Simulation summary

[DFT-HSE06] SiO2 (nitrided) on SiC (4H polytype, polar planes), C atom (bonded to 4 Si at 1.87 to 1.91 Å; 4.9 Å from the defect's centre; 3.8 Å into the 4H-SiC from the interface at the Si face (0001) of 4H-SiC) at interstitial H (charge -1; 7.1 Å into the 4H-SiC from the interface at the C face (000-1) of 4H-SiC) in a stack (remark: one small model of the interface): ground-state intrinsic atomic orbital charge q_IAO of C = -1.06 e
[DFT-HSE06] HfO2/SiO2/Si(001), added C atom (bonded to 3 H at 1.08 to 1.09 Å and 1 Si at 1.86 Å; 0.3 Å into the amorphous SiO2 from the Si/SiO2 interface at the channel's upper face) at a Si dangling bond (backed by two Si and one O) with added CH3 (charge 0; 0.2 Å into the amorphous SiO2 from the Si/SiO2 interface at the channel's upper face) in a stack (remark: one small model of the interface): ground-state intrinsic atomic orbital charge q_IAO of C = -0.77 e
[DFT-HSE06] Al2O3 on (0001) 4H-SiC, C atom (bonded to 3 Si at 1.87 to 1.90 Å and 1 Al at 1.99 Å; 3.0 Å from the defect's centre; 0.8 Å into the 4H-SiC from the interface at the C face (000-1) of 4H-SiC) at a C dangling bond (backed by three Si) (charge 0; spin moment 1 μB; 1.1 Å into the 4H-SiC from the interface at the C face (000-1) of 4H-SiC) in a stack (remark: one small model of the interface): ground-state intrinsic atomic orbital charge q_IAO of C = -1.08 e
[DFT-HSE06] SiO2 on diamond(111), C atom (bonded to 1 H at 1.08 Å and 3 C at 1.52 to 1.53 Å; 0.8 Å into the diamond from the interface) in a stack (remark: one small model of the interface): ground-state intrinsic atomic orbital charge q_IAO of C = -0.16 e